Compound & Space group & Functional & Remark & Result \\
\hline
Cu2CdGeS2Te2 & Fmm2 & r2SCAN & doubtful: the gap is so narrow that the bands may be inverted & electron effective mass 0.08 m_0 \\
Cd3Hg2SeTe4 & R3m & Stillinger-Weber (force field) & without LO-TO splitting & highest Γ-point phonon frequency 235 cm⁻¹ \\